* CeO(SeO4) (C2/c): r²SCAN with spin–orbit coupling spin-splitting energy ΔE (VB) 0.00 meV, linear-in-k valence-band spin-splitting parameter 0.00 eV Å, conduction-band spin splitting 0.00 meV, conduction band spin splitting parameter αc 0.00 eV Å
* Rb2CuAsO4 (P21/m): r²SCAN with spin–orbit coupling spin-splitting energy ΔE (VB) 0.00 meV, linear-in-k valence-band spin-splitting parameter 0.00 eV Å, conduction-band spin splitting 0.00 meV, conduction band spin splitting parameter αc 0.00 eV Å
* C4O2SCl4 (C2/c): r²SCAN with spin–orbit coupling spin-splitting energy ΔE (VB) 0.00 meV, linear-in-k valence-band spin-splitting parameter 0.00 eV Å, conduction-band spin splitting 0.00 meV, conduction band spin splitting parameter αc 0.00 eV Å
* GaPoBr (Pnnm): r²SCAN with spin–orbit coupling spin-splitting energy ΔE (VB) 0.00 meV, linear-in-k valence-band spin-splitting parameter 0.00 eV Å, conduction-band spin splitting 0.00 meV, conduction band spin splitting parameter αc 0.00 eV Å
* Np2O5Cl4 (P-1): r²SCAN with spin–orbit coupling spin-splitting energy ΔE (VB) 0.00 meV, linear-in-k valence-band spin-splitting parameter 0.00 eV Å, conduction-band spin splitting 0.00 meV, conduction band spin splitting parameter αc 0.00 eV Å
* Li10Mg4O9 (P42/nmc): r²SCAN with spin–orbit coupling spin-splitting energy ΔE (VB) 0.00 meV, linear-in-k valence-band spin-splitting parameter 0.00 eV Å, conduction-band spin splitting 0.00 meV, conduction band spin splitting parameter αc 0.00 eV Å
* La2H4Po (R-3m): r²SCAN with spin–orbit coupling spin-splitting energy ΔE (VB) 0.00 meV, linear-in-k valence-band spin-splitting parameter 0.00 eV Å, conduction-band spin splitting 0.00 meV, conduction band spin splitting parameter αc 0.00 eV Å
* Ti7Sn3O20 (Cmmm): r²SCAN with spin–orbit coupling spin-splitting energy ΔE (VB) 0.00 meV, linear-in-k valence-band spin-splitting parameter 0.00 eV Å, conduction-band spin splitting 0.00 meV, conduction band spin splitting parameter αc 0.00 eV Å
* KNa2IrBr6 (R3): r²SCAN with spin–orbit coupling spin-splitting energy ΔE (VB) 8 meV, conduction-band spin splitting 4 meV
* C14H8Cu2N6O (C2/c): r²SCAN with spin–orbit coupling spin-splitting energy ΔE (VB) 0.00 meV, linear-in-k valence-band spin-splitting parameter 0.00 eV Å, conduction-band spin splitting 0.00 meV, conduction band spin splitting parameter αc 0.00 eV Å
* C16H21N3 (Cc): r²SCAN with spin–orbit coupling spin-splitting energy ΔE (VB) 0.00 meV, conduction-band spin splitting 0.00 meV
* AlTeI (C2/m): r²SCAN with spin–orbit coupling spin-splitting energy ΔE (VB) 0.00 meV, linear-in-k valence-band spin-splitting parameter 0.00 eV Å, conduction-band spin splitting 0.00 meV, conduction band spin splitting parameter αc 0.00 eV Å
* Ba3MgSb2O9 (P-3m1): r²SCAN with spin–orbit coupling spin-splitting energy ΔE (VB) 0.00 meV, linear-in-k valence-band spin-splitting parameter 0.00 eV Å, conduction-band spin splitting 0.00 meV, conduction band spin splitting parameter αc 0.00 eV Å
* Sr4Bi2O (I4mm): r²SCAN with spin–orbit coupling spin-splitting energy ΔE (VB) 0.00 meV, conduction-band spin splitting 0.00 meV
* La3CI5 (P-1): r²SCAN with spin–orbit coupling spin-splitting energy ΔE (VB) 0.00 meV, linear-in-k valence-band spin-splitting parameter 0.00 eV Å, conduction-band spin splitting 0.00 meV, conduction band spin splitting parameter αc 0.00 eV Å
* NaAuO2 (Cmcm): r²SCAN with spin–orbit coupling spin-splitting energy ΔE (VB) 0.00 meV, linear-in-k valence-band spin-splitting parameter 0.00 eV Å, conduction-band spin splitting 0.00 meV, conduction band spin splitting parameter αc 0.00 eV Å
* ordered Rb0.25K0.5Na0.25Cl (Cmcm): r²SCAN with spin–orbit coupling spin-splitting energy ΔE (VB) 0.00 meV, linear-in-k valence-band spin-splitting parameter 0.00 eV Å, conduction-band spin splitting 0.00 meV, conduction band spin splitting parameter αc 0.00 eV Å
* AgN3O4 (Pbca): r²SCAN with spin–orbit coupling spin-splitting energy ΔE (VB) 0.00 meV, linear-in-k valence-band spin-splitting parameter 0.00 eV Å, conduction-band spin splitting 0.00 meV, conduction band spin splitting parameter αc 0.00 eV Å
* BaCO3 (C2/m): r²SCAN with spin–orbit coupling spin-splitting energy ΔE (VB) 0.00 meV, linear-in-k valence-band spin-splitting parameter 0.00 eV Å, conduction-band spin splitting 0.00 meV, conduction band spin splitting parameter αc 0.00 eV Å
* HgBeS2 (I-42d): r²SCAN with spin–orbit coupling spin-splitting energy ΔE (VB) 0.00 meV, conduction-band spin splitting 0.00 meV
* CsNaReH9 (Pnma): r²SCAN with spin–orbit coupling spin-splitting energy ΔE (VB) 0.00 meV, linear-in-k valence-band spin-splitting parameter 0.00 eV Å, conduction-band spin splitting 0.00 meV, conduction band spin splitting parameter αc 0.00 eV Å
* TlBa2AcF8 (I-4m2): r²SCAN with spin–orbit coupling spin-splitting energy ΔE (VB) 4 meV, conduction-band spin splitting 34 meV
* Ca2GaGeN (P21/m): r²SCAN with spin–orbit coupling spin-splitting energy ΔE (VB) 0.00 meV, linear-in-k valence-band spin-splitting parameter 0.00 eV Å, conduction-band spin splitting 0.00 meV, conduction band spin splitting parameter αc 0.00 eV Å
* Ag3WO3F3 (R3): r²SCAN with spin–orbit coupling spin-splitting energy ΔE (VB) 72 meV, conduction-band spin splitting 0.00 meV
* CsNaSeCl6 (P312): r²SCAN with spin–orbit coupling spin-splitting energy ΔE (VB) 6 meV, conduction-band spin splitting 160 meV
* LuCuS2 (Pnma): r²SCAN with spin–orbit coupling spin-splitting energy ΔE (VB) 0.00 meV, linear-in-k valence-band spin-splitting parameter 0.00 eV Å, conduction-band spin splitting 0.00 meV, conduction band spin splitting parameter αc 0.00 eV Å
* Sr3Th3UN8 (R-3m): r²SCAN with spin–orbit coupling spin-splitting energy ΔE (VB) 0.00 meV, linear-in-k valence-band spin-splitting parameter 0.00 eV Å, conduction-band spin splitting 0.00 meV, conduction band spin splitting parameter αc 0.00 eV Å
* K2NiF4-type Sr2HfO4: r²SCAN with spin–orbit coupling spin-splitting energy ΔE (VB) 0.00 meV, linear-in-k valence-band spin-splitting parameter 0.00 eV Å, conduction-band spin splitting 0.00 meV, conduction band spin splitting parameter αc 0.00 eV Å
* RbLi2Cd2F7 (I4/mmm): r²SCAN with spin–orbit coupling spin-splitting energy ΔE (VB) 0.00 meV, linear-in-k valence-band spin-splitting parameter 0.00 eV Å, conduction-band spin splitting 0.00 meV, conduction band spin splitting parameter αc 0.00 eV Å
* Sr3Al2MoO9 (P-3m1): r²SCAN with spin–orbit coupling spin-splitting energy ΔE (VB) 0.00 meV, linear-in-k valence-band spin-splitting parameter 0.00 eV Å, conduction-band split-off energy 0.12 eV, conduction-band spin splitting 0.00 meV, conduction band spin splitting parameter αc 0.00 eV Å
* SnSbO2Br (Cmcm): r²SCAN with spin–orbit coupling spin-splitting energy ΔE (VB) 0.00 meV, linear-in-k valence-band spin-splitting parameter 0.00 eV Å, conduction-band spin splitting 0.00 meV, conduction band spin splitting parameter αc 0.00 eV Å
* BaY2Mo4O16 (C2/c): r²SCAN with spin–orbit coupling spin-splitting energy ΔE (VB) 0.00 meV, linear-in-k valence-band spin-splitting parameter 0.00 eV Å, conduction-band spin splitting 0.00 meV, conduction band spin splitting parameter αc 0.00 eV Å